DFT results

In2Te (indium telluride) (space group P4/nmm, no. 129), wavelength: 800, thickness: 10 / PBEsol, for the best-conducting or the mean polarisation / energy of the lowest plasmon for the best-conducting or the mean polarisation 12.46 eV
Li18Cu12P13 (lithium copper phosphide) (space group R3, no. 146), wavelength: 633, thickness: 10 / r2SCAN, for the best-conducting or the mean polarisation / energy of the lowest plasmon for the best-conducting or the mean polarisation 2.15 eV
intermetallic LiMgHg5 (space group P4/mmm, no. 123), wavelength: 250, thickness: 10 / PBEsol, for the best-conducting or the mean polarisation / energy of the lowest plasmon for the best-conducting or the mean polarisation 8.49 eV
MgCu2Si (magnesium copper silicide) (space group P63/mmc, no. 194) / r2SCAN, for the best-conducting or the mean polarisation (remark: above a zero of ε1 at 1.78 eV that is too damped to count) / energy of the lowest plasmon for the best-conducting or the mean polarisation 16.61 eV
intermetallic NaSrHg2 (space group Fm-3m, no. 225) / r2SCAN, for the best-conducting or the mean polarisation / energy of the lowest plasmon for the best-conducting or the mean polarisation 2.92 eV
MgP (magnesium phosphide) (space group Fm-3m, no. 225) / r2SCAN, for the best-conducting or the mean polarisation / energy of the lowest plasmon for the best-conducting or the mean polarisation 2.88 eV
KCdSn (space group P63/mmc) / r2SCAN+rVV10, for the best-conducting or the mean polarisation (remark: above a zero of ε1 at 1.75 eV that is too damped to count) / energy of the lowest plasmon for the best-conducting or the mean polarisation 9.91 eV
BaOs2B2 (space group I4/mmm), wavelength: 633, thickness: 10 / PBEsol, for the best-conducting or the mean polarisation (remark: above a zero of ε1 at 1.24 eV that is too damped to count) / energy of the lowest plasmon for the best-conducting or the mean polarisation 12.43 eV
TlIrO3 (thallium iridium oxide) (space group P63/mmc, no. 194), wavelength: 633, thickness: 10 / r2SCAN, for the best-conducting or the mean polarisation / energy of the lowest plasmon for the best-conducting or the mean polarisation 1.91 eV
intermetallic Mg2RhAl (space group F-43m, no. 216) / r2SCAN, for the best-conducting or the mean polarisation (remark: above a zero of ε1 at 1.91 eV that is too damped to count) / energy of the lowest plasmon for the best-conducting or the mean polarisation 14.01 eV
intermetallic Sr4Pt3 (space group P4/mmm, no. 123) / r2SCAN, for the best-conducting or the mean polarisation / energy of the lowest plasmon for the best-conducting or the mean polarisation 10.15 eV
BaZn4As2 (barium zinc arsenide) (space group Cmmm, no. 65) / r2SCAN+rVV10, for the best-conducting or the mean polarisation (remark: above a zero of ε1 at 1.39 eV that is too damped to count) / energy of the lowest plasmon for the best-conducting or the mean polarisation 12.48 eV
Ca2Cu6As5 (calcium copper arsenide) (space group I4/mmm, no. 139) / r2SCAN, for the best-conducting or the mean polarisation (remark: above a zero of ε1 at 1.07 eV that is too damped to count) / energy of the lowest plasmon for the best-conducting or the mean polarisation 15.47 eV
YZrSb (space group I4/mmm) / r2SCAN+rVV10, for the best-conducting or the mean polarisation / energy of the lowest plasmon for the best-conducting or the mean polarisation 16.13 eV
Ta2Si (space group I4/mcm) / r2SCAN+rVV10, for the best-conducting or the mean polarisation (remark: above a zero of ε1 at 1.60 eV that is too damped to count) / energy of the lowest plasmon for the best-conducting or the mean polarisation 21.68 eV
MgGe (space group P4/mmm) / r2SCAN, for the best-conducting or the mean polarisation / energy of the lowest plasmon for the best-conducting or the mean polarisation 14.67 eV
SrBiI (space group I4/mmm), wavelength: 633, thickness: 10 / PBEsol, for the best-conducting or the mean polarisation / energy of the lowest plasmon for the best-conducting or the mean polarisation 14.02 eV
intermetallic Pt3Ga7 (space group Im-3m, no. 229) / r2SCAN, for the best-conducting or the mean polarisation (remark: above a zero of ε1 at 1.71 eV that is too damped to count) / energy of the lowest plasmon for the best-conducting or the mean polarisation 14.89 eV
MgAgAl (space group Imma) / r2SCAN, for the best-conducting or the mean polarisation / energy of the lowest plasmon for the best-conducting or the mean polarisation 11.81 eV
TiTeSe (space group P3m1, no. 156) / r2SCAN, for the best-conducting or the mean polarisation / energy of the lowest plasmon for the best-conducting or the mean polarisation 6.36 eV
intermetallic MgPdZn (space group Pnma, no. 62) / r2SCAN, for the best-conducting or the mean polarisation / energy of the lowest plasmon for the best-conducting or the mean polarisation 11.37 eV
Ca3Mg2Au2Te2 (calcium magnesium gold telluride) (space group R-3m, no. 166) / r2SCAN+rVV10, for the best-conducting or the mean polarisation / energy of the lowest plasmon for the best-conducting or the mean polarisation 12.12 eV
KSrTa2O6 (potassium strontium tantalum oxide) (space group P4/mmm, no. 123) / r2SCAN, for the best-conducting or the mean polarisation / energy of the lowest plasmon for the best-conducting or the mean polarisation 1.91 eV
intermetallic MgZrRu2 (space group Fm-3m, no. 225) / r2SCAN+rVV10, for the best-conducting or the mean polarisation / energy of the lowest plasmon for the best-conducting or the mean polarisation 13.37 eV
Ni4Ga3Si (nickel gallium silicide) (space group R3, no. 146) / r2SCAN, for the best-conducting or the mean polarisation / energy of the lowest plasmon for the best-conducting or the mean polarisation 18.25 eV
Hf3AlC2 MAX phase / r2SCAN, for the best-conducting or the mean polarisation (remark: above a zero of ε1 at 1.65 eV that is too damped to count) / energy of the lowest plasmon for the best-conducting or the mean polarisation 17.87 eV
BaAlSiBi (space group I4/mmm, no. 139), wavelength: 555, thickness: 10 / r2SCAN, for the best-conducting or the mean polarisation (remark: above a zero of ε1 at 2.00 eV that is too damped to count) / energy of the lowest plasmon for the best-conducting or the mean polarisation 11.86 eV
intermetallic LiPdBi (space group F-43m, no. 216) / r2SCAN, for the best-conducting or the mean polarisation / energy of the lowest plasmon for the best-conducting or the mean polarisation 10.92 eV
BaCdSnAs (space group P4/nmm), wavelength: 1550, thickness: 10 / r2SCAN, for the best-conducting or the mean polarisation (remark: above a zero of ε1 at 1.86 eV that is too damped to count) / energy of the lowest plasmon for the best-conducting or the mean polarisation 10.59 eV
yttrium dialuminide (space group Fd-3m, no. 227) / r2SCAN, for the best-conducting or the mean polarisation / energy of the lowest plasmon for the best-conducting or the mean polarisation 14.54 eV
Sr3RhSi (strontium rhodium silicide) (space group P4/nmm, no. 129), wavelength: 633, thickness: 10 / PBEsol, for the best-conducting or the mean polarisation (remark: above a zero of ε1 at 5.02 eV that is too damped to count) / energy of the lowest plasmon for the best-conducting or the mean polarisation 7.34 eV
PtZnGa (space group F-43m) / r2SCAN, for the best-conducting or the mean polarisation / energy of the lowest plasmon for the best-conducting or the mean polarisation 14.90 eV